DFT results

We ran GFN1-xTB (tight binding) on alpha-Si3N4 (P31c) (-1.5% biaxial strain in the (0001) plane) and found that its mean electron effective mass is 0.98 electron masses. In experiments on Si3N4 (amorphous), the electron mass is 0.5 m_e (film, approximate value).